| crystal | space group | case | theory | remark | surface energy γ [J/m^2] |
|---|---|---|---|---|---|
| hexagonal Nb₂V₃Fe | P6₃/mmc, No. 194 | (101̄0) surface, film thickness 12.9 Å | DFT-HSE06 | doubtful: it includes the strain energy of another functional's geometry | 3.03 |